r2SCAN ΔSCF on HSE06 geometries gives the mean line of the regular Sb atoms inside the GaSb in a stack of Al2O3 on the Ga-terminated (001) face of GaSb (remark: one small model of the interface) a difference of the Sb 3d binding energy from that of gaseous SbH3 (the solid's counted from the valence band maximum of GaSb, and the gas's from the vacuum level) of -7.54 eV.